DFT results

* OH-terminated amorphous HfO<sub>2</sub> (6.7 OH nm⁻²), reaction C5H9O2* + H2O → tBuCOOH + OH* at a full inhibitor layer of pivalic acid (bound by tBuCOOH + OH* → C5H9O2* + H2O; 3.3 per nm²), surface cell area 1.19 nm²: optB88-vdW//r2SCAN+rVV10 (remark: r2SCAN+rVV10 missed its lab check on layers' densities and losses; a higher saddle may lie on the way; one patch of a glass that a learned potential made) saddle-point energy relative to the isolated reactants 0.22 eV
* pristine (100) surface of TiN, tricarbonyl(trimethylenemethane)ruthenium adsorbed on a full inhibitor layer of (dimethylamino)dimethyl(octyl)silane (bound by SiMe2(nOct)(NMe2) → SiC12H28N* + ½ H2; 1.1 per nm²), less one molecule per cell,, surface cell area 1.78 nm²: transition-state theory on rev-vdW-DF2//r2SCAN+rVV10 (remark: not checked against measurements; its electronic state is in doubt; with estimated vibrations) Arrhenius activation energy E<sub>a</sub>,des for desorption of the intact molecule, T = 250 °C 1.20 eV, log10 of the rate constant for non-dissociative desorption in s⁻¹ at 150 °C 5.3, log10 of the rate constant for non-dissociative desorption in s⁻¹ at 250 °C 8.1, log10 of the rate constant for non-dissociative desorption in s⁻¹ at 350 °C 9.9
* OH-terminated amorphous SiO<sub>2</sub> (4.1 OH nm⁻²), dicarbonyl(cyclopentadienyl)cobalt adsorbed on a full inhibitor layer of bis(dimethylamino)dimethylsilane (bound by SiMe2(NMe2)2 + H* → SiC4H12N* + C2H7N; 2.1 per nm²), surface cell area 1.45 nm²: HSE06-D3(BJ)//r2SCAN+rVV10 (remark: not checked against measurements; one patch of a glass that a learned potential made; the slab has a lower form) molecular adsorption energy (negative if bound) -0.66 eV
* clean (0001) facet of Ru, reaction 2 SiC4H11O3* → SiC4H12O3* + C4H9 + SiHO3* at a full inhibitor layer of butyltrihydroxysilane (bound by Si(nBu)(OH)3 → SiC4H11O3* + ½ H2; 5.1 per nm²), surface cell area 1.57 nm²: rev-vdW-DF2//r2SCAN+rVV10 (remark: r2SCAN+rVV10 missed its lab check on layers' densities and losses) kinetic barrier 2.56 eV
* clean (110) facet of W, reaction [C4H9S]* + MoO2(acac)2 → acac* + [C4H9S]MoO2(acac) (MoO2(acac)2 = bis(acetylacetonato)dioxomolybdenum) at a full inhibitor layer of butanethiol (bound by BuSH → C4H9S* + ½ H2; 6.1 per nm²), less one molecule per cell,, surface cell area 1.48 nm²: rev-vdW-DF2//r2SCAN+rVV10 (remark: not checked against measurements; from a constrained structure, not a true saddle; its electronic state is in doubt; the reference layer relaxed to a lower form) saddle-point energy relative to the isolated reactants 3.37 eV, E<sub>TS</sub> − E<sub>IS</sub>, with the adsorbed state as initial state (IS) 4.17 eV